DFT results

Crystal & Space group & System & Functional & Remark & Result \\
\hline
CsZnCd$_{3}$PAs$_{2}$ & Fmmm, no. 69 & - & N12 & - & formation energy -0.18 eV/atom \\
GaAlPSb & Pm, no. 6 & neutral Sb antisite on the P site (site 3 of 3), 24-atom supercell, referenced to the pure elements & HSE06 & doubtful: it includes the strain energy of another functional's geometry & formation energy 0.95 eV \\
nickel tantalate & P4$_{2}$/mnm, no. 136 & Sc replacing Ta, 1/8 substitution & r²SCAN+rVV10 & - & net spin moment of the cell 6 μB; largest spin moment on one atom 1.667 μB \\
Cr$_{2}$TiZr$_{2}$N$_{5}$ & R3m, no. 160 & - & r2SCAN & not the ground state & density of states within about 0.4 eV of the Fermi level 0.281 states/eV per atom; spin polarisation near the Fermi level -18.99 %; largest spin moment on one atom 2.392 μB \\
Pd$_{2}$NiAu & R$\bar{3}$m, no. 166 & (11$\bar{2}$0) face, film 4.1 angstroms in thickness & AM05 & - & density of states within about 0.2 eV of the Fermi level 1.509 states/eV per atom; spin polarisation near the Fermi level -68.93 %; largest spin moment on one atom 0.973 μB \\
double perovskite MgLa$_{2}$ZrO$_{6}$ & - & Sc replacing Zr, 1/4 substitution & PBEsol & - & substitution energy 2.43 eV \\
HfZrVS$_{6}$ & Cm, no. 8 & - & r²SCAN+D3(BJ) & - & formation energy -1.57 eV/atom \\
RhPt$_{8}$Pd$_{2}$ & C2/m, no. 12 & (1 0 0) face, film 13.6 angstroms in thickness & HSE06 & - & density of states within about 0.2 eV of the Fermi level 1.057 states/eV per atom \\